Computed values

1. chromium tungsten nitride (Cr$_{2}$W$_{10}$N$_{13}$) in P4/mbm, No. 127: DFT-r2SCAN volumetric mass density 12.82 g/cm3, energy above the convex hull of competing phases 89 meV atom⁻¹, atomisation energy per atom 6.43 eV atom⁻¹, electronic density of states at the Fermi level N(E$_{F}$) 0.21 per eV per atom
2. Mg$_{5}$O$_{4}$Te in Cmcm, No. 63: DFT-r2SCAN volumetric mass density 3.51 g/cm3, energy above the convex hull of competing phases 166 meV atom⁻¹, atomisation energy per atom 4.64 eV atom⁻¹
3. I-Cu2MoS4 in I-42m: r2SCAN+rVV10 volumetric mass density 4.02 g/cm3, energy above the convex hull of competing phases 69 meV atom⁻¹, atomisation energy per atom 4.32 eV atom⁻¹
4. Li$_{4}$P$_{2}$Se$_{6}$ in C2/m, No. 12: r2SCAN+rVV10 volumetric mass density 3.68 g/cm3, energy above the convex hull of competing phases 25 meV atom⁻¹, atomisation energy per atom 3.32 eV atom⁻¹
5. BaSnTeO6 in P312: DFT-r2SCAN volumetric mass density 5.56 g/cm3, energy above the convex hull of competing phases -33 meV atom⁻¹, atomisation energy per atom 4.69 eV atom⁻¹
6. monoclinic barium bismuthate in C2/m, No. 12: r2SCAN+rVV10 volumetric mass density 7.99 g/cm3, energy above the convex hull of competing phases -23 meV atom⁻¹, atomisation energy per atom 4.74 eV atom⁻¹ [measured: BaBiO3 (orthorhombic): density 7.88 g/cm³]
7. wolframite-type nickel molybdate in P2/c, No. 13: r2SCAN+U+rVV10 volumetric mass density 5.75 g/cm3, energy above the convex hull of competing phases -55 meV atom⁻¹
8. CaSn3F12 in P1: DFT-r2SCAN volumetric mass density 3.86 g/cm3, energy above the convex hull of competing phases 16 meV atom⁻¹, atomisation energy per atom 4.35 eV atom⁻¹